Calculated properties

NbWAl6 (P4/mmm, tetragonal) by MS2 → DOS near E_F (about ±0.4 eV) 0.426 states/eV per atom
La2FeCoSi2 (P-4m2, tetragonal) by r²SCAN (remark: doubtful: the average over energy may be far from the value at the Fermi level itself, and can even change the other way) → DOS near E_F (about ±0.4 eV) 0.486 states/eV per atom
Pd5CdAs (P4/mmm, tetragonal) by PBEsol → DOS near E_F (about ±0.4 eV) 0.368 states/eV per atom
HfTi3N4 (Cmmm) by revPBE+SOC → DOS near E_F (about ±0.4 eV) 0.417 states/eV per atom
TaWMoP3 (Amm2, orthorhombic) by WC → DOS near E_F (about ±0.4 eV) 0.410 states/eV per atom
CoAl (P63/mmc), (10-10) surface, 9.3 Å film by PBE (remark: doubtful: the cells may differ in a second way, such as a distortion that only some of them made, so their differences needn't come from the stated change) → DOS near E_F (about ±0.4 eV) 0.907 states/eV per atom, spin polarization near the Fermi level -22.87 %, highest spin moment of any atom 0.601 μB
Pt3Ni5Si8 (Cm, monoclinic) by optB88-vdW → DOS near E_F (about ±0.4 eV) 0.312 states/eV per atom
YScCu2 (P4/mmm) by r²SCAN → DOS near E_F (about ±0.4 eV) 0.659 states/eV per atom, energy relative to the composition-weighted average of YCu and ScCu in their Pm-3m forms 32.35 meV atom⁻¹
Hf3Zr2N5 (C2/m), O substituting for N (site 3 of 3), 20% O by PW91 → DOS near E_F (about ±0.4 eV) 0.331 states/eV per atom
TiTaSi2 (Immm, orthorhombic), substitutional Ge on the Si site, 1 in 16 by PBE → DOS near E_F (about ±0.4 eV) 0.501 states/eV per atom
Heusler MnNi2Sb (Fm-3m, cubic), substitutional Sn on the Sb site, 1 in 8 by r²SCAN → DOS near E_F (about ±0.4 eV) 0.489 states/eV per atom, spin polarization near the Fermi level -16.02 %, net spin magnetization integrated over the cell 34.87 μB, highest spin moment of any atom 3.819 μB
TaNb3 (Fm-3m, cubic) by optB88-vdW → DOS near E_F (about ±0.4 eV) 1.375 states/eV per atom, mixing enthalpy (reference states: Nb and Ta, both in space group Im-3m) 1.035 meV atom⁻¹